DFT results

formula	space group	functional	distance to the next valence band [eV]
TlAg2GaS4	I-4	DFT-r2SCAN	0.05
Co3Ta2MgSb3	Cc, monoclinic	DFT-r2SCAN	0.03
Cs2CdBrCl3	Immm	r2SCAN+rVV10	0.21
Y2SnAt2	R-3m	r2SCAN+rVV10	0.00
MgLaCsSe3	Cmcm, orthorhombic	r2SCAN+rVV10	0.00
KCl2	C2/m, monoclinic	r2SCAN+rVV10	0.00
VPb2O2F5	P-1, triclinic	DFT-r2SCAN	0.14
UO2(IO3)2	P21/c	DFT-r2SCAN	0.00